When tricarbonyl(1,3-cyclohexadiene)ruthenium adsorbed on a full inhibitor layer of pyridine (bound by pyridine → C5H4N* + ½ H2; 4.7 per nm²) on bare Cu(111) (1.48 nm² cell, gas at 10 Pa) is calculated with transition-state theory on optB88-vdW//r2SCAN+rVV10 (remark: not checked against measurements; with estimated vibrations), the log10 of the equilibrium fractional coverage by the intact molecule, ignoring reactions (250 °C) is -9.5.